Simulation summary

pristine p(2×2)-reconstructed Ge(100) with buckled dimers, surface Ge atom (bonded to 3 Ge, and to O of the adsorbate; 0.4 Å below the adsorbate-free surface's top heavy atom) beside the adsorbed product of the step MeOH → OMe* + H* (MeOH dissociates at a bond to H), coverage 0.78 × 10¹⁴ cm⁻²; r²SCAN ΔSCF on r²SCAN+rVV10 geometries (remark: a 3p hole stands in for the 3d one; the product may have lower forms); Ge 3d5/2 core ionization energy (relative to the vacuum level of the surface with no adsorbate, calibrated using one experimental peak) 34.32 eV; Ge 3d5/2 binding energy shift relative to the substrate peak 0.52 eV; Ge 3d5/2 CLS in the initial-state approximation, relative to the substrate peak 0.25 eV; final-state term of ΔEB(Ge 3d5/2) relative to the substrate peak 0.27 eV